Simulation summary

r²SCAN gives an O atom (bonded to 1 In and 3 Ga; 3.91 Å from the defect) at interstitial H (charge -1; as H on metal; nearest metals In at 1.8 Å, Ga at 1.9 Å, Ga at 2.6 Å, In at 2.7 Å and Ga at 3.2 Å) in amorphous In-Ga oxide (In:Ga = 1:2) (remark: not checked against measurements; a learned potential made the glass; usually not the lowest form at this charge; without the cell's charged background, about 0.2 eV higher per unit of positive charge; with the core hole its sign may differ) an initial-state O 1s binding-energy shift (relative to its element's mean in the defect-free film) of -0.01 eV and an initial-state O 1s binding-energy shift (relative to the same atom without the defect) of -0.07 eV.
r²SCAN gives an O atom (bonded to 3 Ga; 3.22 Å from the defect) at interstitial H (charge -1; as a hydroxyl; nearest metals Zn at 2.4 Å, Ga at 2.5 Å, Ga at 2.6 Å, Zn at 2.7 Å and Ga at 3.0 Å) in amorphous Ga-Zn oxide (Ga:Zn = 1:1) (remark: not checked against measurements; a learned potential made the glass; metals trap two of the electrons; includes a lasting rearrangement of the glass; without the cell's charged background, about 0.2 eV higher per unit of positive charge; with the core hole its sign may differ) an initial-state O 1s binding-energy shift (relative to its element's mean in the defect-free film) of 0.48 eV and an initial-state O 1s binding-energy shift (relative to the same atom without the defect) of -0.09 eV.
r²SCAN predicts that an O atom (bonded to 2 In, 1 Ga and 1 Zn; 3.00 Å from the defect) at interstitial H (charge -1; as a hydroxyl; nearest metals Zn at 2.3 Å, Zn at 2.4 Å, In at 2.6 Å, Ga at 2.6 Å and Ga at 2.7 Å) in amorphous In-Ga-Zn oxide (In:Ga:Zn = 2:3:1) (remark: not checked against measurements; a learned potential made the glass; metals trap two of the electrons, and in HSE06 such forms are almost never as stable as charge +1; includes a lasting rearrangement of the glass; without the cell's charged background, about 0.2 eV higher per unit of positive charge; with the core hole its sign may differ) has an initial-state O 1s binding-energy shift (relative to its element's mean in the defect-free film) of 0.17 eV and an initial-state O 1s binding-energy shift (relative to the same atom without the defect) of -0.16 eV.
r²SCAN gives an O atom (bonded to 1 In and 2 Ga; 2.84 Å from the defect) at an O vacancy holding two H (charge +2; as one H on metal and a hydroxyl; the missing O was bonded to 4 In; nearest metals In at 2.1 Å, In at 2.3 Å, In at 2.3 Å, In at 2.6 Å and Ga at 3.5 Å) in amorphous In-Ga-Zn oxide (In:Ga:Zn = 3:1:2) (remark: not checked against measurements; a learned potential made the glass; without the cell's charged background, about 0.2 eV higher per unit of positive charge; with the core hole its sign may differ) an initial-state O 1s binding-energy shift (relative to its element's mean in the defect-free film) of -0.03 eV and an initial-state O 1s binding-energy shift (relative to the same atom without the defect) of -0.15 eV.
r²SCAN gives an O atom (bonded to 2 In and 2 Zn; 2.79 Å from the defect) at an O vacancy holding two H (charge +2; as one H on metal and a hydroxyl; the missing O was bonded to 2 In and 2 Zn; nearest metals Zn at 1.8 Å, In at 2.4 Å, In at 2.4 Å, Zn at 2.8 Å and Zn at 3.6 Å) in amorphous indium-zinc oxide (1:5 In:Zn) (remark: not checked against measurements; a learned potential made the glass; without the cell's charged background, about 0.2 eV higher per unit of positive charge; with the core hole its sign may differ) an initial-state O 1s binding-energy shift (relative to its element's mean in the defect-free film) of -0.14 eV and an initial-state O 1s binding-energy shift (relative to the same atom without the defect) of 0.03 eV.
r²SCAN predicts that an O atom (bonded to 3 In and 1 Zn; 2.99 Å from the defect) at an O vacancy (charge +2; the missing O was bonded to 3 In; nearest metals In at 2.3 Å, In at 2.5 Å, In at 3.0 Å, In at 3.6 Å and In at 3.7 Å) in amorphous indium-zinc oxide (5:1 In:Zn) (remark: not checked against measurements; a learned potential made the glass; includes a lasting rearrangement of the glass; without the cell's charged background, about 0.2 eV higher per unit of positive charge; with the core hole its sign may differ) has an initial-state O 1s binding-energy shift (relative to its element's mean in the defect-free film) of 0.31 eV and an initial-state O 1s binding-energy shift (relative to the same atom without the defect) of 0.18 eV.
r²SCAN predicts that an O atom (bonded to 1 Ga and 3 Zn; 3.38 Å from the defect) at an O vacancy (charge 0; the missing O was bonded to 4 Zn; nearest metals Zn at 1.4 Å, Zn at 1.4 Å, Zn at 1.7 Å, Zn at 3.1 Å and Zn at 3.4 Å) in amorphous gallium-zinc oxide (1:2 Ga:Zn) (remark: not checked against measurements; a learned potential made the glass; with the core hole its sign may differ) has an initial-state O 1s binding-energy shift (relative to its element's mean in the defect-free film) of 0.18 eV and an initial-state O 1s binding-energy shift (relative to the same atom without the defect) of -0.24 eV.
r²SCAN predicts that an O atom (bonded to 3 Ga; 2.97 Å from the defect) at an O vacancy holding two H (charge 0; as two H on metals; the missing O was bonded to 2 Ga and 2 Zn; nearest metals Zn at 1.7 Å, Ga at 2.0 Å, Ga at 2.2 Å, Zn at 2.4 Å and Zn at 3.5 Å) in amorphous gallium-zinc oxide (2:1 Ga:Zn) (remark: not checked against measurements; a learned potential made the glass; with the core hole its sign may differ) has an initial-state O 1s binding-energy shift (relative to its element's mean in the defect-free film) of 0.41 eV and an initial-state O 1s binding-energy shift (relative to the same atom without the defect) of -0.09 eV.
r²SCAN predicts that an O atom (bonded to 2 Ga and 2 Zn; 3.54 Å from the defect) at interstitial H (charge +1; as a hydroxyl; nearest metals Zn at 2.3 Å, Ga at 2.5 Å, In at 2.6 Å, In at 3.4 Å and In at 3.4 Å) in amorphous In-Ga-Zn oxide (In:Ga:Zn = 4:1:1) (remark: not checked against measurements; a learned potential made the glass; includes a lasting rearrangement of the glass; without the cell's charged background, about 0.2 eV higher per unit of positive charge; with the core hole its sign may differ) has an initial-state O 1s binding-energy shift (relative to its element's mean in the defect-free film) of -0.07 eV and an initial-state O 1s binding-energy shift (relative to the same atom without the defect) of 0.06 eV.
r²SCAN gives an O atom (bonded to 3 In and 1 Ga; 3.05 Å from the defect) at an O vacancy (charge 0; the missing O was bonded to 2 In and 2 Ga; nearest metals Ga at 1.6 Å, In at 2.1 Å, Ga at 2.2 Å, In at 2.4 Å and Ga at 3.4 Å) in amorphous indium-gallium oxide (2:1 In:Ga) (remark: not checked against measurements; a learned potential made the glass; the structure isn't a minimum in HSE06; with the core hole its sign may differ) an initial-state O 1s binding-energy shift (relative to its element's mean in the defect-free film) of -0.04 eV and an initial-state O 1s binding-energy shift (relative to the same atom without the defect) of -0.07 eV.
r²SCAN predicts that an O atom (bonded to 3 Ga; 3.01 Å from the defect) at an O vacancy (charge +2; the missing O was bonded to 3 Ga; nearest metals Ga at 1.8 Å, Ga at 2.4 Å, Ga at 2.6 Å, Ga at 2.9 Å and Ga at 3.3 Å) in amorphous gallium-zinc oxide (5:1 Ga:Zn) (remark: not checked against measurements; a learned potential made the glass; includes a lasting rearrangement of the glass; without the cell's charged background, about 0.2 eV higher per unit of positive charge; with the core hole its sign may differ) has an initial-state O 1s binding-energy shift (relative to its element's mean in the defect-free film) of 0.66 eV and an initial-state O 1s binding-energy shift (relative to the same atom without the defect) of 0.34 eV.
r²SCAN gives an O atom (bonded to 4 Zn; 3.00 Å from the defect) at an O vacancy holding one H (charge +1; as H on metal; the missing O was bonded to 1 Ga and 2 Zn; nearest metals Ga at 1.8 Å, Zn at 1.9 Å, Zn at 2.4 Å, Zn at 3.3 Å and Zn at 3.6 Å) in amorphous gallium-zinc oxide (1:5 Ga:Zn) (remark: not checked against measurements; a learned potential made the glass; without the cell's charged background, about 0.2 eV higher per unit of positive charge; with the core hole its sign may differ) an initial-state O 1s binding-energy shift (relative to its element's mean in the defect-free film) of 0.27 eV and an initial-state O 1s binding-energy shift (relative to the same atom without the defect) of 0.53 eV.
r²SCAN gives an O atom (bonded to 1 In, 1 Ga and 2 Zn; 2.87 Å from the defect) at interstitial H (charge -1; as a hydroxyl; nearest metals Zn at 2.4 Å, Ga at 2.4 Å, In at 2.6 Å, In at 2.8 Å and Zn at 3.0 Å) in amorphous In-Ga-Zn oxide (In:Ga:Zn = 2:1:3) (remark: not checked against measurements; a learned potential made the glass; metals trap two of the electrons, and in HSE06 such forms are almost never as stable as charge +1; without the cell's charged background, about 0.2 eV higher per unit of positive charge; with the core hole its sign may differ) an initial-state O 1s binding-energy shift (relative to its element's mean in the defect-free film) of 0.34 eV and an initial-state O 1s binding-energy shift (relative to the same atom without the defect) of 0.10 eV.
r²SCAN gives an O atom (bonded to 1 In and 3 Ga; 2.80 Å from the defect) at an O vacancy with one H 2.8 Å away (charge -1; as H on metal; the missing O was bonded to 3 In; the metals nearest to the vacant site are In at 1.9 Å, In at 2.0 Å, In at 2.5 Å, In at 3.1 Å and In at 3.2 Å) in amorphous In-Ga-Zn oxide (In:Ga:Zn = 4:2:3) (remark: not checked against measurements; a learned potential made the glass; metals trap two of the electrons, and in HSE06 such forms are almost never as stable as charge +1; without the cell's charged background, about 0.2 eV higher per unit of positive charge; with the core hole its sign may differ) an initial-state O 1s binding-energy shift (relative to its element's mean in the defect-free film) of 0.44 eV and an initial-state O 1s binding-energy shift (relative to the same atom without the defect) of -0.30 eV.
r²SCAN gives an O atom (bonded to 2 Ga and 1 Zn; 3.46 Å from the defect) at an O vacancy with one H 3.8 Å away (charge -1; as H on metal; the missing O was bonded to 3 Ga; the metals nearest to the vacant site are Ga at 1.4 Å, In at 2.1 Å, Zn at 2.4 Å, Ga at 3.3 Å and Ga at 3.4 Å) in amorphous In-Ga-Zn oxide (In:Ga:Zn = 1:3:2) (remark: not checked against measurements; a learned potential made the glass; metals trap two of the electrons, and in HSE06 such forms are almost never as stable as charge +1; without the cell's charged background, about 0.2 eV higher per unit of positive charge; with the core hole its sign may differ) an initial-state O 1s binding-energy shift (relative to its element's mean in the defect-free film) of -0.31 eV and an initial-state O 1s binding-energy shift (relative to the same atom without the defect) of -0.06 eV.
r²SCAN gives interstitial H (charge -1) in amorphous In-Ga-Zn-O (In:Ga:Zn = 2:1:2) (remark: not checked against measurements; a learned potential made the glass; without the cell's charged background, about 0.2 eV higher per unit of positive charge; with the core hole its sign may differ; some sites aren't minima in HSE06; some sites include a lasting rearrangement of the glass; most sites probably have a lower form) an initial-state O 1s binding-energy shift (averaged over the O within 4 Å of the defect, relative to the same atoms without it, mean over 28 sites) of -0.09 eV, an initial-state O 1s binding-energy shift (averaged over the O within 4 Å of the defect, relative to the same atoms without it, lowest of 28 sites) of -0.22 eV and an initial-state O 1s binding-energy shift (averaged over the O within 4 Å of the defect, relative to the same atoms without it, highest of 28 sites) of 0.06 eV.
r²SCAN gives an O atom (neighbours Ga at 1.84 Å (which has 4 O), Ga at 1.96 Å (5 O), In at 2.11 Å (5 O)) in amorphous In-Ga-Zn-O (In:Ga:Zn = 1:4:1) (defect-free, quenched sample 3) (remark: not checked against measurements; a learned potential made the glass) an initial-state O 1s binding-energy shift (relative to its element's mean in the defect-free film) of -0.35 eV.
r²SCAN predicts that an O atom (bonded to 3 In; 2.53 Å from the defect) at an O vacancy holding two H (charge 0; as two H on metals; the missing O was bonded to 2 In and 2 Ga; nearest metals Ga at 1.8 Å, In at 2.3 Å, Ga at 2.5 Å, In at 2.6 Å and Ga at 3.5 Å) in amorphous indium-gallium oxide (3:1 In:Ga) (remark: not checked against measurements; a learned potential made the glass; with the core hole its sign may differ) has an initial-state O 1s binding-energy shift (relative to its element's mean in the defect-free film) of 0.04 eV and an initial-state O 1s binding-energy shift (relative to the same atom without the defect) of 0.32 eV.
r²SCAN predicts that an O atom (neighbours Ga at 1.85 Å (which has 4 O), Zn at 1.94 Å (4 O), In at 2.24 Å (5 O); 2.51 Å from the defect) at an O vacancy with one H 2.8 Å away (charge -1; as H on metal; the missing O was bonded to 4 In; the metals nearest to the vacant site are In at 1.7 Å, In at 2.0 Å, In at 2.2 Å, In at 2.4 Å and Ga at 3.4 Å) in amorphous In-Ga-Zn-O (In:Ga:Zn = 3:2:1) (remark: not checked against measurements; a learned potential made the glass; it may ionize in a larger cell; metals trap two of the electrons, and in HSE06 such forms are almost never as stable as charge +1; without the cell's charged background, about 0.2 eV higher per unit of positive charge; with the core hole its sign may differ) has an initial-state O 1s binding-energy shift (relative to its element's mean in the defect-free film) of -0.35 eV and an initial-state O 1s binding-energy shift (relative to the same atom without the defect) of -0.71 eV.
r²SCAN gives an O atom (bonded to 1 In and 2 Ga; 2.68 Å from the defect) at an O vacancy holding one H (charge -1; as H on metal; the missing O was bonded to 1 In and 3 Ga; nearest metals In at 1.5 Å, Ga at 1.7 Å, Ga at 2.1 Å, Ga at 2.7 Å and Ga at 3.0 Å) in amorphous indium-gallium oxide (1:1 In:Ga) (remark: not checked against measurements; a learned potential made the glass; metals trap two of the electrons, and in HSE06 such forms are almost never as stable as charge +1; includes a lasting rearrangement of the glass; without the cell's charged background, about 0.2 eV higher per unit of positive charge; with the core hole its sign may differ) an initial-state O 1s binding-energy shift (relative to its element's mean in the defect-free film) of 0.29 eV and an initial-state O 1s binding-energy shift (relative to the same atom without the defect) of -0.02 eV.
r²SCAN gives an O atom (bonded to 1 In and 3 Zn; 3.65 Å from the defect) at interstitial H (charge -1; as a hydroxyl; nearest metals Zn at 2.5 Å, In at 2.6 Å, Zn at 2.9 Å, In at 2.9 Å and Zn at 3.4 Å) in amorphous In-Ga-Zn-O (In:Ga:Zn = 1:1:4) (remark: not checked against measurements; a learned potential made the glass; metals trap two of the electrons, and in HSE06 such forms are almost never as stable as charge +1; includes a lasting rearrangement of the glass; without the cell's charged background, about 0.2 eV higher per unit of positive charge; with the core hole its sign may differ) an initial-state O 1s binding-energy shift (relative to its element's mean in the defect-free film) of -0.46 eV and an initial-state O 1s binding-energy shift (relative to the same atom without the defect) of -0.38 eV.
r²SCAN gives an O atom (bonded to 4 In; 3.53 Å from the defect) at an O vacancy (charge +2; the missing O was bonded to 4 In; nearest metals In at 2.2 Å, In at 2.5 Å, In at 2.6 Å, In at 2.7 Å and In at 3.1 Å) in amorphous In-Ga-Zn-O (In:Ga:Zn = 3:1:1) (remark: not checked against measurements; a learned potential made the glass; without the cell's charged background, about 0.2 eV higher per unit of positive charge; with the core hole its sign may differ) an initial-state O 1s binding-energy shift (relative to its element's mean in the defect-free film) of 0.18 eV and an initial-state O 1s binding-energy shift (relative to the same atom without the defect) of 0.19 eV.
r²SCAN gives an O atom (bonded to 1 In and 2 Ga; 3.24 Å from the defect) at interstitial H (charge +1; as a hydroxyl; nearest metals Ga at 2.6 Å, In at 2.7 Å, In at 2.7 Å, Ga at 3.0 Å and Zn at 3.4 Å) in amorphous InGaZnO$_{4}$ (a-InGaZnO$_{4}$) (remark: not checked against measurements; a learned potential made the glass; includes a lasting rearrangement of the glass; without the cell's charged background, about 0.2 eV higher per unit of positive charge; with the core hole its sign may differ) an initial-state O 1s binding-energy shift (relative to its element's mean in the defect-free film) of 0.44 eV and an initial-state O 1s binding-energy shift (relative to the same atom without the defect) of -0.12 eV.
r²SCAN predicts that an O atom (bonded to 4 In; 3.69 Å from the defect) at interstitial H (charge -1; as a hydroxyl; nearest metals Zn at 2.6 Å, In at 2.7 Å, In at 3.0 Å, In at 3.1 Å and In at 3.1 Å) in amorphous In-Ga-Zn-O (In:Ga:Zn = 2:1:1) (remark: not checked against measurements; a learned potential made the glass; metals trap two of the electrons, and in HSE06 such forms are almost never as stable as charge +1; includes a lasting rearrangement of the glass; without the cell's charged background, about 0.2 eV higher per unit of positive charge; with the core hole its sign may differ) has an initial-state O 1s binding-energy shift (relative to its element's mean in the defect-free film) of 0.54 eV and an initial-state O 1s binding-energy shift (relative to the same atom without the defect) of -0.21 eV.
r²SCAN predicts that an O atom (bonded to 4 In; 3.36 Å from the defect) at an O vacancy holding two H (charge +2; as one H on metal and a hydroxyl; the missing O was bonded to 2 In and 2 Zn; nearest metals Zn at 1.9 Å, In at 2.1 Å, Zn at 2.6 Å, In at 3.0 Å and In at 3.6 Å) in amorphous indium-zinc oxide (1:1 In:Zn) (remark: not checked against measurements; a learned potential made the glass; without the cell's charged background, about 0.2 eV higher per unit of positive charge; with the core hole its sign may differ) has an initial-state O 1s binding-energy shift (relative to its element's mean in the defect-free film) of 0.07 eV and an initial-state O 1s binding-energy shift (relative to the same atom without the defect) of -0.01 eV.
r²SCAN predicts that an O atom (bonded to 2 In and 1 Ga; 2.85 Å from the defect) at interstitial H (charge -1; as a hydroxyl; nearest metals In at 2.7 Å, In at 2.8 Å, In at 2.8 Å, In at 3.0 Å and In at 3.0 Å) in amorphous In-Ga-Zn-O (In:Ga:Zn = 10:1:1) (remark: not checked against measurements; a learned potential made the glass; metals trap two of the electrons, and in HSE06 such forms are almost never as stable as charge +1; includes a lasting rearrangement of the glass; without the cell's charged background, about 0.2 eV higher per unit of positive charge; with the core hole its sign may differ) has an initial-state O 1s binding-energy shift (relative to its element's mean in the defect-free film) of 0.10 eV and an initial-state O 1s binding-energy shift (relative to the same atom without the defect) of -0.19 eV.
r²SCAN predicts that an O atom (bonded to 2 In and 1 Zn; 3.08 Å from the defect) at an O vacancy holding two H (charge 0; as two H on metals; the missing O was bonded to 4 In; nearest metals In at 1.7 Å, In at 2.4 Å, In at 2.4 Å, In at 2.8 Å and Zn at 3.7 Å) in amorphous indium-zinc oxide (2:1 In:Zn) (remark: not checked against measurements; a learned potential made the glass; includes a lasting rearrangement of the glass; with the core hole its sign may differ) has an initial-state O 1s binding-energy shift (relative to its element's mean in the defect-free film) of 0.38 eV and an initial-state O 1s binding-energy shift (relative to the same atom without the defect) of 0.34 eV.